First-principles data

orthorhombic KYHf$_2$O$_6$ (space group #38), P = 15 GPa by PBEsol -> a-axis length 8.003 Å, b lattice parameter 5.548 Å, lattice parameter c 5.622 Å, density ρ 7.731 g cm⁻³, mean nearest-neighbour distance 2.088 Å, mean bond length between the Y site and its 5 nearest neighbours 2.343 Å